* vanadium titanium carbide V4TiC5 in No. 166: r2SCAN+rVV10 (remark: doubtful: it includes the strain energy of another functional's geometry) formation energy per atom -0.70 eV/atom
* ordered Ba0.5Sr0.5Zn in No. 160: MACE-MPA-0 (machine-learned potential) formation energy per atom -0.19 eV/atom
* HfNb4Se7Te3 in No. 156: rev-vdW-DF2 formation energy per atom -0.80 eV/atom
* W4GeC in No. 13: PBEsol formation energy per atom 0.40 eV/atom